HSE06@PBE predicts that a sheet of SnP2S6 [R3] (2 layers) has a CBM depth below vacuum of 4.73 eV.
DFT (PBEsol) gives a neutral missing Te atom (next to 1 Bi and 2 Sb) in a sheet of Bi3SbSe2Te4 (simulation box of 20 atoms) (remark: doubtful) a CBM depth below vacuum of 4.82 eV.
DFT (PBEsol) gives GeSiO4(100) [No. 113] (4.3 Å thick film) a CBM depth below vacuum of 5.49 eV.
DFT (PBE) predicts that InAlCTe(11-20) [No. 160] (3.6 Å thick film) has a CBM depth below vacuum of 4.12 eV.
PW91 predicts that an isolated sheet of BiScInSbTe6 has a CBM depth below vacuum of 4.99 eV.
DFT (PBEsol) predicts that a (010)-oriented surface of sinoite (disilicon dinitride oxide) (8.3 Å thick film) has a CBM depth below vacuum of 3.13 eV.
HSE06@PBE predicts that a (100)-oriented film of hafnium oxide (approximately 10 Å thick, with Se on the outermost O sites) has a CBM depth below vacuum of 4.40 eV.
DFT (PBEsol) gives Sc3Ga2N5(001) [No. 12] (14.8 Å thick film) a CBM depth below vacuum of 4.24 eV.